{"compound": "alpha-cristobalite SiO2 (101) surface bearing 4.9 F per square nanometre", "system": "ligand transfer F* + TiBr4 → Br* + TiFBr3, which hands Br to a top Si atom (originally bonded to 3 O and 1 F), 1.63 nm² slab cell", "method": "transition-state theory on HSE06-D3(BJ)//r²SCAN+rVV10", "remark": "r2SCAN+rVV10 missed its lab check on barriers", "log10 of the rate of crossing the barrier in s⁻¹ (from the gas at 1 Torr, per free site, 150 °C)": -10.6, "log10 of the rate of crossing the barrier in s⁻¹ (from the gas at 1 Torr, per free site, 250 °C)": -8.6, "log10 of the rate of crossing the barrier in s⁻¹ (from the gas at 1 Torr, per free site, 350 °C)": -7.2, "log10 of the rate constant of crossing the barrier in s⁻¹ (from the adsorbed state, 150 °C)": -3.8, "log10 of the rate constant of crossing the barrier in s⁻¹ (from the adsorbed state, 250 °C)": -0.8, "log10 of the rate constant of crossing the barrier in s⁻¹ (from the adsorbed state, 350 °C)": 1.2}
{"compound": "ZnF2(110)", "system": "ligand transfer F* + SiHCl(CH3)2 → H* + SiFCl(CH3)2, which hands H to a top Zn atom (originally bonded to 5 F), 1.65 nm² cell", "method": "transition-state theory on RPBE//r²SCAN+rVV10", "remark": "r2SCAN+rVV10 missed its lab check on barriers; a lower path may exist; the barrier may be largely the molecule's release from another site", "log10 of the rate of crossing the barrier in s⁻¹ (from the gas at 1 Torr, per free site, 150 °C)": -19.0, "log10 of the rate of crossing the barrier in s⁻¹ (from the gas at 1 Torr, per free site, 250 °C)": -15.4, "log10 of the rate of crossing the barrier in s⁻¹ (from the gas at 1 Torr, per free site, 350 °C)": -12.9}
{"compound": "InN(000-1):H", "system": "reaction SiH4(g) + H* → SiH3* + H2(g) (exchange with a surface group; the molecule's H atom bonds to the surface group's H atom, and the rest of the molecule stays on the surface) at a surface N atom, 75% H coverage of the top-layer atoms, lateral cell area 1.30 nm²", "method": "transition-state theory on HSE06-D3(BJ)//r²SCAN+rVV10", "remark": "not checked against measurements", "log10 of the rate of crossing the barrier in s⁻¹ (from the gas at 1 Torr, per free site, 400 °C)": 3.1, "log10 of the rate of crossing the barrier in s⁻¹ (from the gas at 1 Torr, per free site, 550 °C)": 3.1, "log10 of the rate of crossing the barrier in s⁻¹ (from the gas at 1 Torr, per free site, 700 °C)": 3.2, "log10 of the rate constant of crossing the barrier in s⁻¹ (from the adsorbed state, 400 °C)": 7.8, "log10 of the rate constant of crossing the barrier in s⁻¹ (from the adsorbed state, 550 °C)": 8.9, "log10 of the rate constant of crossing the barrier in s⁻¹ (from the adsorbed state, 700 °C)": 9.6}
{"compound": "Si(111), with one OH on each top Si atom", "system": "reaction O-H* + HfCl4 → O-HfCl3* + HCl (first ligand exchange), in-plane supercell area 1.15 nm²", "method": "transition-state theory on rev-vdW-DF2//r²SCAN+rVV10", "remark": "r2SCAN+rVV10 missed its lab check on barriers", "log10 of the rate of crossing the barrier in s⁻¹ (from the gas at 1 Torr, per free site, 300 °C)": 4.2, "log10 of the rate of crossing the barrier in s⁻¹ (from the gas at 1 Torr, per free site, 400 °C)": 3.4, "log10 of the rate constant of crossing the barrier in s⁻¹ (from the adsorbed state, 100 °C)": 8.5, "log10 of the rate constant of crossing the barrier in s⁻¹ (from the adsorbed state, 200 °C)": 9.3, "log10 of the rate constant of crossing the barrier in s⁻¹ (from the adsorbed state, 300 °C)": 9.8, "log10 of the rate constant of crossing the barrier in s⁻¹ (from the adsorbed state, 400 °C)": 10.1}
{"compound": "(0001) LaF3", "system": "ligand transfer F* + B(CH3)3 → CH3* + BF(CH3)2, which hands CH3 to a top La atom (originally bonded to 9 F), 1.33 nm² slab cell", "method": "transition-state theory on HSE06-D3(BJ)//r²SCAN+rVV10", "remark": "r2SCAN+rVV10 missed its lab check on barriers; a higher saddle may lie on the way; a lower path may exist; the barrier may be largely the molecule's release from another site; the products lie above the transition state; the saddle covers only a later part of the step", "log10 of the rate of crossing the barrier in s⁻¹ (from the gas at 1 Torr, per free site, 150 °C)": -14.8, "log10 of the rate of crossing the barrier in s⁻¹ (from the gas at 1 Torr, per free site, 250 °C)": -11.9, "log10 of the rate of crossing the barrier in s⁻¹ (from the gas at 1 Torr, per free site, 350 °C)": -9.8, "log10 of the rate constant of crossing the barrier in s⁻¹ (from the adsorbed state, 150 °C)": -9.3, "log10 of the rate constant of crossing the barrier in s⁻¹ (from the adsorbed state, 250 °C)": -4.9, "log10 of the rate constant of crossing the barrier in s⁻¹ (from the adsorbed state, 350 °C)": -1.9}
{"compound": "2×2 Al adatom structure of clean AlN(000-1)", "system": "reaction N2H4(g) → NH2* + NH2* (dissociative adsorption; NH2 goes to the Al adatom and NH2 to the N rest atom) at an adatom and the nearest rest atom (bare Al and bare N), in-plane supercell area 1.00 nm²", "method": "transition-state theory on ωB97M-V//r²SCAN+rVV10", "remark": "r2SCAN+rVV10 missed its lab check on barriers", "log10 of the rate of crossing the barrier in s⁻¹ (from the gas at 1 Torr, per free site, 1100 °C)": 3.6, "log10 of the rate of crossing the barrier in s⁻¹ (from the gas at 1 Torr, per free site, 1350 °C)": 3.4, "log10 of the rate of crossing the barrier in s⁻¹ (from the gas at 1 Torr, per free site, 1600 °C)": 3.3, "log10 of the rate constant of crossing the barrier in s⁻¹ (from the adsorbed state, 1100 °C)": 6.3, "log10 of the rate constant of crossing the barrier in s⁻¹ (from the adsorbed state, 1350 °C)": 7.3, "log10 of the rate constant of crossing the barrier in s⁻¹ (from the adsorbed state, 1600 °C)": 8.0}
{"compound": "clean Ge(111)-2×2 with adatoms", "system": "reaction SiH2I2(g) → SiH2I* + I* (dissociative adsorption; SiH2I goes to the Ge rest atom and I to the Ge adatom) at an adatom and the nearest rest atom (bare Ge and bare Ge), 1.66 nm² cell", "method": "transition-state theory on r²SCAN+rVV10", "remark": "this method missed its lab check on barriers", "log10 of the rate of crossing the barrier in s⁻¹ (from the gas at 1 Torr, per free site, 300 °C)": 2.7, "log10 of the rate of crossing the barrier in s⁻¹ (from the gas at 1 Torr, per free site, 400 °C)": 2.4, "log10 of the rate of crossing the barrier in s⁻¹ (from the gas at 1 Torr, per free site, 500 °C)": 2.1, "log10 of the rate constant of crossing the barrier in s⁻¹ (from the adsorbed state, 300 °C)": 10.3, "log10 of the rate constant of crossing the barrier in s⁻¹ (from the adsorbed state, 400 °C)": 10.5, "log10 of the rate constant of crossing the barrier in s⁻¹ (from the adsorbed state, 500 °C)": 10.7}
{"compound": "(-111) crystal plane of beta-phase ZrF4, as a surface", "system": "ligand transfer F* + SiCl3(CH3) → Cl* + SiFCl2(CH3), which hands Cl to a top Zr atom (originally bonded to 6 F), 1.80 nm² slab cell", "method": "transition-state theory on ωB97M-V//r²SCAN+rVV10", "remark": "r2SCAN+rVV10 missed its lab check on barriers", "log10 of the rate of crossing the barrier in s⁻¹ (from the gas at 1 Torr, per free site, 150 °C)": -5.4, "log10 of the rate of crossing the barrier in s⁻¹ (from the gas at 1 Torr, per free site, 250 °C)": -4.4, "log10 of the rate of crossing the barrier in s⁻¹ (from the gas at 1 Torr, per free site, 350 °C)": -3.6, "log10 of the rate constant of crossing the barrier in s⁻¹ (from the adsorbed state, 150 °C)": -0.6, "log10 of the rate constant of crossing the barrier in s⁻¹ (from the adsorbed state, 250 °C)": 1.7, "log10 of the rate constant of crossing the barrier in s⁻¹ (from the adsorbed state, 350 °C)": 3.3}
{"compound": "β-Si3N4(0001) with 6.0 Cl and 6.0 NH per nm²", "system": "etch step (*N)2(*NH)SiCl + H2O(g) → (*N)(*NH)SiCl(OH) + *NH (H2O breaking the Si-N back bond (to *N)), 1.50 nm² cell", "method": "transition-state theory on HSE06-D3(BJ)//r²SCAN+rVV10 with a CCSD(T) cluster correction", "remark": "r2SCAN+rVV10 missed its lab check on barriers", "log10 of the rate of crossing the barrier in s⁻¹ (from the gas at 1 Torr, per free site, 25 °C)": -38.1, "log10 of the rate of crossing the barrier in s⁻¹ (from the gas at 1 Torr, per free site, 250 °C)": -21.0, "log10 of the rate of crossing the barrier in s⁻¹ (from the gas at 1 Torr, per free site, 600 °C)": -11.8, "log10 of the rate constant of crossing the barrier in s⁻¹ (from the adsorbed state, 25 °C)": -31.9}
{"compound": "Cl-covered Ge(001)-2×1", "system": "reaction H(g) + Cl* → HCl(g) (abstraction by a radical) at a surface Sn atom next to Ge, 2.56 nm² cell", "method": "transition-state theory on HSE06-D3(BJ)//r²SCAN+rVV10", "remark": "r2SCAN+rVV10 missed its lab check on barriers", "log10 of the rate of crossing the barrier in s⁻¹ (from the gas at 1 Torr, per free site, 300 °C)": 5.5}
{"compound": "(0001) surface of fluorinated α-Al2O3, 15.3 F atoms/nm²", "system": "ligand transfer F* + AlH(CH3)2 → H* + AlF(CH3)2, which hands H to a top Al atom (originally bonded to 3 O and 3 F), 1.37 nm² slab cell", "method": "transition-state theory on HSE06-D3(BJ)//r²SCAN+rVV10", "remark": "r2SCAN+rVV10 missed its lab check on barriers; a lower path may exist", "log10 of the rate of crossing the barrier in s⁻¹ (from the gas at 1 Torr, per free site, 150 °C)": -14.5, "log10 of the rate of crossing the barrier in s⁻¹ (from the gas at 1 Torr, per free site, 250 °C)": -11.6, "log10 of the rate of crossing the barrier in s⁻¹ (from the gas at 1 Torr, per free site, 350 °C)": -9.5, "log10 of the rate constant of crossing the barrier in s⁻¹ (from the adsorbed state, 150 °C)": -7.4, "log10 of the rate constant of crossing the barrier in s⁻¹ (from the adsorbed state, 250 °C)": -3.6, "log10 of the rate constant of crossing the barrier in s⁻¹ (from the adsorbed state, 350 °C)": -1.1}
{"compound": "clean (110) surface of GaAs strained in-plane by −3.0%", "system": "reaction PH3(g) → PH2* + H* (dissociative adsorption; PH2 goes to the Ga atom and H to the As atom) at two bonded surface atoms (bare Ga and bare As), in-plane supercell area 1.27 nm²", "method": "transition-state theory on HSE06-D3(BJ)//r²SCAN+rVV10", "remark": "r2SCAN+rVV10 missed its lab check on barriers", "log10 of the rate of crossing the barrier in s⁻¹ (from the gas at 1 Torr, per free site, 400 °C)": -2.1, "log10 of the rate of crossing the barrier in s⁻¹ (from the gas at 1 Torr, per free site, 550 °C)": -1.2, "log10 of the rate of crossing the barrier in s⁻¹ (from the gas at 1 Torr, per free site, 700 °C)": -0.5, "log10 of the rate constant of crossing the barrier in s⁻¹ (from the adsorbed state, 400 °C)": 1.8, "log10 of the rate constant of crossing the barrier in s⁻¹ (from the adsorbed state, 550 °C)": 3.7, "log10 of the rate constant of crossing the barrier in s⁻¹ (from the adsorbed state, 700 °C)": 5.1}
{"compound": "(2×1) Si0.5Ge0.5(100) with one hydrogen atom chemisorbed on each atom of the surface dimers", "system": "etch step Cl2(g) → Cl (on the site's neighbour Ge) + Cl (on the site's own Si), with the surface's Si-Ge parted (the first reaction of Cl2 near the Si-Si back bond of (*Ge)(*GeH)(*Si)SiH), at a site with one Si that starts bonded to H at 1.49, Si at 2.36, Ge at 2.40 and Ge at 2.45 Å, 1.22 nm² cell", "method": "transition-state theory on r²SCAN+rVV10", "remark": "this method missed its lab check on barriers; another bond may react more easily; one random arrangement of the alloy", "log10 of the rate of crossing the barrier in s⁻¹ (from the gas at 1 Torr, per free site, 25 °C)": 1.4, "log10 of the rate of crossing the barrier in s⁻¹ (from the gas at 1 Torr, per free site, 250 °C)": 2.1, "log10 of the rate of crossing the barrier in s⁻¹ (from the gas at 1 Torr, per free site, 600 °C)": 2.6, "log10 of the rate constant of crossing the barrier in s⁻¹ (from the adsorbed state, 25 °C)": 6.9, "log10 of the rate constant of crossing the barrier in s⁻¹ (from the adsorbed state, 250 °C)": 9.3, "log10 of the rate constant of crossing the barrier in s⁻¹ (from the adsorbed state, 600 °C)": 10.6}
{"compound": "bare InAs(110)", "system": "etch step CF3I(g) → CF3 (on 1 In) + I (on 1 As) (CF3I breaking its C-I bond), 1.57 nm² cell", "method": "transition-state theory on r²SCAN+rVV10", "remark": "not checked against measurements", "log10 of the rate of crossing the barrier in s⁻¹ (from the gas at 1 Torr, per free site, 25 °C)": -4.4, "log10 of the rate of crossing the barrier in s⁻¹ (from the gas at 1 Torr, per free site, 250 °C)": -1.8, "log10 of the rate of crossing the barrier in s⁻¹ (from the gas at 1 Torr, per free site, 600 °C)": -0.2, "log10 of the rate constant of crossing the barrier in s⁻¹ (from the adsorbed state, 25 °C)": -2.9, "log10 of the rate constant of crossing the barrier in s⁻¹ (from the adsorbed state, 250 °C)": 3.8, "log10 of the rate constant of crossing the barrier in s⁻¹ (from the adsorbed state, 600 °C)": 7.3}
{"compound": "OH-terminated β-Ga2O3(010) with 5.8 terminal OH/nm² plus 5.8 bridging OH/nm²", "system": "reaction O-GaEt2* + H2O2 → O-GaEt(OEt)* + H2O (oxidant's insertion; following O-H* + GaEt3 → O-GaEt2* + C2H6; the grafted Ga is bonded to one O and one OH of the surface), in-plane supercell area 1.37 nm²", "method": "transition-state theory on RPBE//r²SCAN+rVV10", "remark": "not checked against measurements; a higher saddle may lie on the way; a lower path may exist; a structure isn't fully relaxed; the barrier may be largely the molecule's release from another site", "log10 of the rate of crossing the barrier in s⁻¹ (from the gas at 1 Torr, per free site, 200 °C)": -7.9, "log10 of the rate of crossing the barrier in s⁻¹ (from the gas at 1 Torr, per free site, 300 °C)": -6.3, "log10 of the rate of crossing the barrier in s⁻¹ (from the gas at 1 Torr, per free site, 400 °C)": -5.1, "log10 of the rate constant of crossing the barrier in s⁻¹ (from the adsorbed state, 100 °C)": 0.0}
{"compound": "3C-SiC(001)-2×1, otherwise covered with H", "system": "reaction SiF4(g) → SiF3* + F* (dissociative adsorption) at the two atoms of one dimer (bare Si and bare Si), in-plane supercell area 1.52 nm²", "method": "transition-state theory on r²SCAN+rVV10", "remark": "this method missed its lab check on barriers", "log10 of the rate of crossing the barrier in s⁻¹ (from the gas at 1 Torr, per free site, 1100 °C)": 2.7, "log10 of the rate of crossing the barrier in s⁻¹ (from the gas at 1 Torr, per free site, 1350 °C)": 2.7, "log10 of the rate of crossing the barrier in s⁻¹ (from the gas at 1 Torr, per free site, 1600 °C)": 2.8}
{"compound": "amorphous InGaZnO4 with 6.9 OH per nm²", "system": "reaction OH* + H2O2 → OOH* + H2O (surface group's replacement), 1.16 nm² cell", "method": "transition-state theory on rev-vdW-DF2//r²SCAN+rVV10", "remark": "not checked against measurements; a higher saddle may lie on the way; one patch of a glass that a learned potential made; the products lie above the transition state", "log10 of the rate of crossing the barrier in s⁻¹ (from the gas at 1 Torr, per free site, 200 °C)": 4.9, "log10 of the rate of crossing the barrier in s⁻¹ (from the gas at 1 Torr, per free site, 300 °C)": 3.9, "log10 of the rate of crossing the barrier in s⁻¹ (from the gas at 1 Torr, per free site, 400 °C)": 3.2, "log10 of the rate constant of crossing the barrier in s⁻¹ (from the adsorbed state, 100 °C)": 4.5, "log10 of the rate constant of crossing the barrier in s⁻¹ (from the adsorbed state, 200 °C)": 6.0, "log10 of the rate constant of crossing the barrier in s⁻¹ (from the adsorbed state, 300 °C)": 7.0}